* Cs2Mn(SeO4)2·6H2O Tutton's salt: r2SCAN+U avg. spin mag. moment per Mn (own + induced) 5 μ_B
* SrPdIO6 (space group C2): r2SCAN avg. spin mag. moment per Pd (own + induced) 1 μ_B
* CuInO(PO4) (space group Pnma): r2SCAN avg. spin mag. moment per Cu (own + induced) 1 μ_B
* CsKMn2Br6 (space group C2/c, #15): r2SCAN+U+rVV10 avg. spin mag. moment per Mn (own + induced) 5 μ_B
* Sr2YCu2NiO7 (space group Ima2, #46): r2SCAN avg. spin mag. moment per Cu (own + induced) 0.67 μ_B, avg. spin mag. moment per Ni (own + induced) 2.7 μ_B
* CsCrP2O2Se5 (space group P1, #1): r2SCAN+rVV10 avg. spin mag. moment per Cr (own + induced) 3 μ_B
* CaCoTeO5 (space group C2/c, #15): r2SCAN+U avg. spin mag. moment per Co (own + induced) 3 μ_B
* RbMgMoF6 (space group Imma, #74): r2SCAN+U avg. spin mag. moment per Mo (own + induced) 3 μ_B
* Tl2NiGeO6 (space group C2/m, #12): r2SCAN+U avg. spin mag. moment per Ni (own + induced) 2 μ_B
* FeNbO3F (space group P2_1/m, #11): r2SCAN+U avg. spin mag. moment per Fe (own + induced) 4 μ_B
* ScTi2In4 (space group I4/mmm, #139): r2SCAN avg. spin mag. moment per Ti (own + induced) 0.95 μ_B
* Sr3Cu2Fe2O5S2 (space group I4/mmm, #139): r2SCAN avg. spin mag. moment per Fe (own + induced) 4.7 μ_B
* Li2NiMn2O6 (space group Cmce, #64): r2SCAN+U avg. spin mag. moment per Ni (own + induced) 2 μ_B, avg. spin mag. moment per Mn (own + induced) 3 μ_B
* SrMnO2Br (space group Cmcm): r2SCAN avg. spin mag. moment per Mn (own + induced) 3.94 μ_B
* CrSe2 (chromium diselenide) (space group R3m, #160): r2SCAN avg. spin mag. moment per Cr (own + induced) 1.64 μ_B
* Mg2CoWO6 (space group P21/c): r2SCAN+U avg. spin mag. moment per Co (own + induced) 3 μ_B
* Ti2AgAl (space group P4/mmm, #123): r2SCAN avg. spin mag. moment per Ti (own + induced) 0.94 μ_B
* CaGe2VO7 (space group C2, #5): r2SCAN+U avg. spin mag. moment per V (own + induced) 1 μ_B
* Cs2Mn3ScF12 (space group R-3m, #166): r2SCAN avg. spin mag. moment per Mn (own + induced) 4.65 μ_B
* Na4Ni(P2O7)F2 (space group Imma, #74): r2SCAN+U avg. spin mag. moment per Ni (own + induced) 2 μ_B
* Mg6MnVO8 (space group P4/mmm, #123): r2SCAN avg. spin mag. moment per Mn (own + induced) 4.85 μ_B, avg. spin mag. moment per V (own + induced) 2.89 μ_B
* KMgNiAtO6 (space group P312, #149): r2SCAN+U avg. spin mag. moment per Ni (own + induced) 2 μ_B
* Tl2PbRuF8 (space group P2/m, #10): r2SCAN avg. spin mag. moment per Ru (own + induced) 2 μ_B
* RbSrCrF6 (space group Imma, #74): r2SCAN+U avg. spin mag. moment per Cr (own + induced) 3 μ_B